DFT results

| Crystal | System | Method | Remark | Result |
|---|---|---|---|---|
| TaMoN(001)/Ti5Si4(001) | - | r²SCAN+rVV10 | - | interfacial work of separation 2.44 J/m2; shortest interatomic distance across the interface 2.00 Å; contact potential V_c -0.98 eV |
| nitrogen replacing silicon at the interface between NiSi2(001) and Si(001) | areal density 1.69 × 10¹⁴ cm⁻² | DFT-HSE06 | another sort of site lies lower; a nearly equal site gives another shift; this method puts another site lower; an idealized interface; the same calculation in r2SCAN failed its lab check | solute energy relative to the main interface site (Si site, third atomic layer on the Si side) 0.00 eV; energy difference, interfacial interstitial minus principal interface site -0.53 eV; relative energy E_rel on a lattice site in the 1st atomic plane of Si (main interface site taken as zero) -0.06 eV |
| Pt substituting for W at the WSi2(110)/Si(111) interface | areal density 1.95 × 10¹⁴ cm⁻² | DFT-HSE06 | another sort of site lies lower; a lone dopant may differ; an idealized interface; the same calculation in r2SCAN failed its lab check | electron injection barrier at the contact 0.43 eV; SBH for holes 0.73 eV |
| PtTe on boron phosphide (001) | - | r²SCAN with HSE06 band edges | this method failed its lab check | n-type Schottky barrier height 1.28 eV; p-type Schottky barrier height 0.67 eV |